Computed values

With DD-r2SCAN, we obtain for a copper substitutional on silicon in alpha-quartz SiO2 (P3_221) (spin state with total moment 4 μB for defect charge +1 and 3 μB for defect charge 0) (remark: the same atoms are lower as another defect; such values missed their lab check) a vertical emission energy if radiative (electron capture at charge +1) of 6.70 eV, a vertical photoionization energy (electron release from charge 0) of 9.43 eV, a vertical emission energy if radiative (hole capture at charge 0) of 1.15 eV and a vertical photoionization energy (hole release from charge +1) of 3.89 eV. Calculations on a Mo monomer on Pt(100) with RPBE (remark: the same calculation in r2SCAN+rVV10 missed its lab check on metal adatoms; the adatom is metastable, as it's lower once it enters or rearranges the surface) yield an adsorption energy from the free atom (negative if bound) of -5.386 eV. With HSE06-D3//r2SCAN+rVV10, we obtain for AlBr3 adsorbed on hydroxylated α-Al2O3(0001), with 15.3 bridging OH per nm² (coverage 0.73 per nm², intact) (remark: not checked against measurements; counts from the monomer, though the vapour can be largely dimers) an adsorption energy (negative if bound) of -3.26 eV. Calculations on a carbon substitutional on hafnium in monoclinic HfO2 (P2_1/c) (neutral, off-site C, vacancy–interstitial-like, defect concentration 1×10²⁰ cm⁻³, directionally averaged) with HSE06 (partly with r2SCAN force constants) + T-matrix and Boltzmann transport (remark: the same calculation in r2SCAN missed its lab check; the host's anharmonic force constants fit less well than usual) yield a lattice thermal conductivity at 300 K (with only the defect's mass change) of 12.2 W/(m K) and a lattice thermal conductivity at 300 K (with only the defect's force-constant change) of 8.98 W/(m K). With PBE0-D3(BJ)//ωB97X-D3(BJ), we obtain for the gas-phase dissociative electron attachment e⁻ + SnMe3(dmae) → SnMe2(dmae) + CH3⁻ (dmae: 2-dimethylaminoethoxo) (remark: not checked against measurements) a thermochemical threshold energy at 0 K of 2.75 eV. With ωB97M-V//ωB97X-D3(BJ), we obtain for the unimolecular decomposition of SnH2(CO)(g) to SnH(CO)(g) and H(g) (remark: not checked against measurements) a bond dissociation energy at 0 K of 2.58 eV. Calculations on CH2NH on the Sc/Si-terminated ScSi(010) surface (c < a < b setting) with detailed balance with unit sticking on rev-vdW-DF2 (remark: this method missed its lab check on binding energies) yield a log10 of the desorption rate constant in s⁻¹ (200 °C) of -1.7, a log10 of the desorption rate constant in s⁻¹ (300 °C) of 1.5 and a log10 of the desorption rate constant in s⁻¹ (400 °C) of 3.7. Calculations on Al0.75Sc0.25N with 16.7% cation-site Gd doping in the layered-hexagonal (h-BN-type) phase, layers held planar (fully relaxed, single Al28Sc12Gd8N48 SQS) with r2SCAN+rVV10 (remark: not checked against measurements) yield an energy relative to the wurtzite phase of 141.9 meV per formula unit. With DFT (r2SCAN), we obtain for Rh vacancy in RhSi (P213) (remark: not checked against measurements) a migration volume of 5.4 Å³, a Vineyard attempt frequency of 37 THz and a magnitude of the saddle's imaginary frequency of 2.7 THz. Calculations on oxygen vacancy in amorphous InGaZnO4 (cooling rate 3 K/ps) (averaged over sites) with DFT (r2SCAN) (remark: a learned potential made the glass; not checked against measurements) yield a lowest single-hop barrier (charge +2, the vacancy moves) of 0.65 eV. With BEEF-vdW on rev-vdW-DF2 geometries, we obtain for an ordered monolayer of the phosphonic acid C4H11O3P (R-PO(OH)2 → RPO3* + H2, R = butyl) on clean Cu(100) (5.26 molecules per square nanometre, with 2 in the computational cell) (remark: not checked against measurements) a reaction energy per molecule (from the uncoated surface and the gas, negative if favourable) of 0.12 eV and a work function of the uncoated surface of 4.74 eV. Calculations on the reaction HfCp(NMe2)3 → C11H22HfN3* + H* (by C-H scission; HfCp(NMe2)3 = (cyclopentadienyl)tris(dimethylamido)hafnium) at a full inhibitor layer of 2,2,6,6-tetramethyl-3,5-heptanedione (enol) (bound by Hthd → C11H19O2* + ½ H2; 1.3 per nm²) on bare W(110) (1.48 nm² cell) with r2SCAN+rVV10 (remark: not checked against measurements; a product has no bond to the surface, and might desorb) yield a reaction energy (from the separated reactants to the adsorbed products) of -0.03 eV.